DFT results

LiTeF5 (space group Cc) was studied in r²SCAN, where its minimum Li–F interatomic distance equals 1.85 angstrom and its minimum Te–F interatomic distance equals 1.87 angstrom.
Within r2SCAN+rVV10, ScPSe3S (space group P-1) is found to have a minimum P–S interatomic distance of 2.06 angstrom, a minimum P–Se interatomic distance of 2.17 angstrom and a minimum Sc–Se interatomic distance of 2.67 angstrom.
Within r2SCAN+rVV10, Ba6TeSe3Cl2 (space group C2/m) is found to have a minimum Ba–Se interatomic distance of 3.21 angstrom, a minimum Ba–Cl interatomic distance of 3.33 angstrom and a minimum Ba–Te interatomic distance of 3.38 angstrom.
Mn4CrF10 (space group R-3m) was studied in r2SCAN+U, where its minimum Cr–F interatomic distance equals 2.05 angstrom and its minimum Mn–F interatomic distance equals 2.10 angstrom.
Y$_{5}$Ru$_{4}$Pt intermetallic (space group P4/mmm) was studied in r²SCAN, where its minimum Y–Ru interatomic distance equals 2.91 angstrom and its minimum Y–Pt interatomic distance equals 2.99 angstrom.
Within r²SCAN, NiIr3 (space group Cmmm) is found to have a distance between nearest iridium atoms of 2.67 angstrom and a minimum Ni–Ir interatomic distance of 2.67 angstrom.
Within r²SCAN, Ru2AlGe (space group P4/mmm) is found to have a minimum Ru–Al interatomic distance of 2.58 angstrom and a minimum Ru–Ge interatomic distance of 2.58 angstrom.
Within r2SCAN+U, the barium uranium niobium oxide Ba$_{2}$UNbO$_{6}$ (space group C2/m) is found to have a minimum Nb–O interatomic distance of 2.05 angstrom, a minimum U–O interatomic distance of 2.24 angstrom and a minimum Ba–O interatomic distance of 2.82 angstrom.
KSrAsO$_{4}$ (space group P2$_{1}$2$_{1}$2$_{1}$) was studied in r²SCAN, where its minimum As–O interatomic distance equals 1.69 angstrom, its minimum Sr–O interatomic distance equals 2.50 angstrom and its minimum K–O interatomic distance equals 2.58 angstrom.
the rubidium sodium zirconium fluoride RbNa$_{2}$ZrF$_{8}$ (space group P2/m) was studied in r²SCAN, where its distance between nearest fluorine atoms equals 1.95 angstrom, its minimum Zr–F interatomic distance equals 2.02 angstrom, its minimum Na–F interatomic distance equals 2.24 angstrom and its minimum Rb–F interatomic distance equals 2.79 angstrom.
Within r²SCAN, the scandium titanium nickel nitride Sc$_{2}$Ti$_{4}$Ni$_{3}$N$_{3}$ (space group C2/c) is found to have a minimum Ti–N interatomic distance of 2.04 angstrom, a minimum Sc–N interatomic distance of 2.30 angstrom and a minimum Ti–Ni interatomic distance of 2.53 angstrom.
Within r2SCAN+rVV10, Na$_{2}$InSbSe$_{4}$ (space group P2/m) is found to have a minimum In–Se interatomic distance of 2.79 angstrom, a minimum Sb–Se interatomic distance of 2.87 angstrom and a minimum Na–Se interatomic distance of 2.96 angstrom.
V6RhGe (space group Pm-3) was studied in r²SCAN, where its distance between nearest vanadium atoms equals 2.35 angstrom, its minimum V–Rh interatomic distance equals 2.65 angstrom and its minimum V–Ge interatomic distance equals 2.66 angstrom.
the samarium yttrium bromide SmYBr$_{3}$ (space group C2/m) was studied in r2SCAN+rVV10, where its minimum Sm–Br interatomic distance equals 2.88 angstrom and its minimum Y–Br interatomic distance equals 2.89 angstrom.
the rubidium gallium antimonide Rb$_{2}$GaSb$_{2}$ (space group Pnma) was studied in r2SCAN+rVV10, where its minimum Ga–Sb interatomic distance equals 2.57 angstrom and its minimum Rb–Sb interatomic distance equals 3.59 angstrom.
Within r2SCAN+rVV10, C$_{13}$H$_{21}$Cl$_{2}$FN$_{2}$Pd (space group P-1) is found to have a minimum H–C interatomic distance of 1.08 angstrom, a distance between nearest carbon atoms of 1.39 angstrom, a minimum N–C interatomic distance of 1.47 angstrom, a minimum C–Cl interatomic distance of 1.78 angstrom, a minimum H–F interatomic distance of 1.89 angstrom and a minimum Pd–C interatomic distance of 1.90 angstrom.
Within r²SCAN, LaNi3Ir2 (space group Cmmm) is found to have a distance between nearest nickel atoms of 2.43 angstrom, a minimum Ni–Ir interatomic distance of 2.53 angstrom and a minimum La–Ni interatomic distance of 2.97 angstrom.
MgNiPt$_{2}$ intermetallic (space group I4/mmm) was studied in r²SCAN, where its minimum Mg–Pt interatomic distance equals 2.69 angstrom and its minimum Ni–Pt interatomic distance equals 2.69 angstrom.
Within r²SCAN, Fe3CoNi6 (space group P21/m) is found to have a distance between nearest nickel atoms of 2.43 angstrom, a minimum Fe–Co interatomic distance of 2.44 angstrom and a minimum Fe–Ni interatomic distance of 2.45 angstrom.
Within r²SCAN, ZrPt$_{6}$Al intermetallic (space group P4/mmm) is found to have a minimum Pt–Al interatomic distance of 2.76 angstrom, a distance between nearest platinum atoms of 2.76 angstrom and a minimum Zr–Pt interatomic distance of 2.81 angstrom.
Within r²SCAN, LiAlGeS4 (space group I-4) is found to have a minimum Ge–S interatomic distance of 2.23 angstrom, a minimum Al–S interatomic distance of 2.26 angstrom and a minimum Li–S interatomic distance of 2.47 angstrom.
Mg$_{3}$Ir$_{2}$Ga$_{7}$ intermetallic (space group C2/c) was studied in r²SCAN, where its minimum Ir–Ga interatomic distance equals 2.45 angstrom and its minimum Mg–Ir interatomic distance equals 2.68 angstrom.
PuNBr (space group P4/nmm) was studied in r2SCAN+rVV10, where its minimum Pu–N interatomic distance equals 2.25 angstrom and its minimum Pu–Br interatomic distance equals 3.19 angstrom.
FrRb$_{4}$Au$_{5}$ intermetallic (space group P4/mmm) was studied in r²SCAN, where its minimum Rb–Au interatomic distance equals 3.54 angstrom and its minimum Fr–Au interatomic distance equals 3.73 angstrom.